According to a learned potential, harmonic, on a structure that the potential relaxed and DFT didn't, Cs2PdBi2 [Cmcm] has a lowest zone-center optical phonon frequency (MLIP, imaginary shown as negative) of 28 cm⁻¹, an ω_max(Γ) (MLIP, no LO-TO splitting) of 193 cm⁻¹, a lowest cell-doubling zone-boundary phonon frequency (MLIP, imaginary modes shown as negative) of -6 cm⁻¹ and an upper limit of the phonon spectrum predicted by an ML potential of 193 cm⁻¹.

According to Boltzmann equation in r2SCAN+rVV10, Mg4CdTe5 [I-4] (temperature: 300) has a r²SCAN+rVV10 κl,avg at T = 300 K of 5.81 W m-1 K-1, a minimum principal component of κph(300 K) from the BTE at the r²SCAN level of 5.50 W m-1 K-1, a lattice thermal conductivity anisotropy ratio κ_max/κ_min at 300 K (BTE, r2SCAN) of 1.08, a mean fractional phonon linewidth at T = 300 K from r²SCAN Boltzmann transport calculations of 1.10 % and a wave-like tunneling fraction of the lattice thermal conductivity at 300 K from the Boltzmann transport equation with r2SCAN of 1.00 %.

Experiment gives YMnO3 (hexagonal, P63cm) a density of 5.14 g/cm³ (single crystal). At the r²SCAN level, perovskite yttrium manganite shows a mass per unit volume of 5.65 g/cm³, a ΔE vs. competing phases of -24 meV atom⁻¹ and an atomization energy per atom of 6.20 eV/atom.

According to Boltzmann equation in r2SCAN, with Dy's mass set to 45, Dy2TeSe2 [Immm] (temperature: 300, mass of: Dy, mass: 45.0) has a wave-like tunneling fraction of the lattice thermal conductivity at 300 K from the Boltzmann transport equation in r2SCAN with the mass of one element altered of 2.05 %, a four-phonon contribution to the total scattering rate of heat-carrying phonons at 300 K with one element's mass modified (BTE, r2SCAN) of 17.2 %, a mean free path above which phonons carry half of the heat at 300 K (Boltzmann transport equation, r²SCAN, altered mass for one element) of 25.4 nm, a lattice thermal conductivity along the a axis at 300 K from the Boltzmann transport equation in r2SCAN with the atomic mass of one element changed of 7.40 W m-1 K-1, a κl,b (300 K, BTE, r2SCAN, mass substitution on one element) of 7.49 W m-1 K-1 and a κph ∥ c (300 K, phonon BTE, DFT-r2SCAN, modified mass for one element) of 4.31 W m-1 K-1.

According to isotropic Eliashberg theory in r2SCAN, Ho2NiSi [P2_1/m] has a superconducting Tc within the isotropic approximation to Eliashberg theory of 0.0 K.

At the r²SCAN level, K3Ca2BiO6 [C2/m] shows a lattice thermal conductivity κa at 300 K from r2SCAN BTE calculations of 5.12 W m-1 K-1, a lattice contribution to the thermal conductivity along b at 300 K (Boltzmann transport, r2SCAN meta-GGA) of 4.43 W m-1 K-1, a lattice contribution to the c-axis thermal conductivity at 300 K from Boltzmann transport theory at the r2SCAN level of 4.14 W m-1 K-1, a thermal-conductivity-weighted median phonon mean free path at 300 K from r2SCAN BTE calculations of 34.9 nm, a direction-averaged phonon thermal conductivity of the isotopically pure crystal at 300 K from the Boltzmann transport equation with r2SCAN of 4.53 W m-1 K-1 and a four-phonon scattering fraction for heat-carrying modes at 300 K from the Boltzmann transport equation with r2SCAN of 8.1 %.

According to r2SCAN, from the optical spectrum, Sc4Zn [C2/m] (wavelength: 633, thickness: 10) has a Drude plasma energy ħω_p of 1.35 eV.

According to r²SCAN, RbCuMnS2 [I-4m2] has a volume of 21 Å3/atom.

At the r²SCAN level, the KPaO3 (110) surface [Pm-3m] shows a specific surface energy of 1.1 J/m2.

According to r²SCAN, YZr2N3 [P-3m1] (spin-orbit: if heavy) has a logarithmic average phonon frequency ω_log in r2SCAN, including any spin-orbit correction of 32.4 meV, a clean-limit London penetration depth (r2SCAN, with any spin-orbit correction) of 41 nm, a clean-limit coherence length (r2SCAN, with any SOC correction) of 116 nm, a superconducting gap variation across the Fermi surface (r2SCAN, SOC-corrected where applicable) of 46 %, a λ × mean-squared phonon energy from r2SCAN (SOC correction included, if any) of 1007 meV² and a Jd (clean limit) of 53 MA/cm².

According to r²SCAN, GeSi7 [P-43m] has a calculated Kane energy at the minimum direct band gap of 0.11 eV.

According to r²SCAN, ThRhCd2 [Fm-3m] has a volume of 22 Å3/atom.

At the r2SCAN+rVV10 level, Ho2InTe [Fm-3m] shows a mass per unit volume of 9.03 g/cm³, a ΔE vs. competing phases of 392 meV atom⁻¹ and a density of states at the Fermi level of 0.80 per eV per atom.

According to r²SCAN, ZrNb2Pd9 [I4/mmm] has a r2SCAN resistivity of a square wire of width 8 nm at 300 K, including any spin-orbit correction of 21.1 μΩ-cm, an electron mean free time in the Drude model at 300 K of 24.3 fs, a Ziman resistivity ρe-ph at T = 77 K (r²SCAN plus SOC correction, if any) of 1.87 μΩ-cm, a r2SCAN plasma frequency of 4.09 eV, a temperature coefficient of the phonon-limited resistivity at 300 K (r2SCAN, with any spin-orbit correction) of 0.360 % per K and a ratio of worst-direction to best-direction resistivity in r2SCAN, after any SOC correction of 2.92.

At the r²SCAN level, V10Ga6C [P-31m] shows a mass per unit volume of 6.91 g/cm³, a ΔE vs. competing phases of 7 meV atom⁻¹, an atomization energy per atom of 4.55 eV/atom and a density of states at the Fermi level of 0.63 per eV per atom.

At the r2SCAN+DMFT at 600 K with a fixed double counting level, Fe15GaGe4 [P4/mmm] shows a DMFT-calculated visible light transmission (VLT) through a 10 nm metal layer of 23 %, a band gap in the paramagnetic state (DMFT optics) of 0.0 eV, an optical spectral weight ratio SW_DMFT/SW_band (0.5 eV cutoff) of 59 %, an optical absorption coefficient α at λ = 5000 nm (DMFT) of 30.2 per μm, a DMFT reflectance at 5000 nm of 85 % and a DMFT solar absorptance of a flat surface of 38.9 %.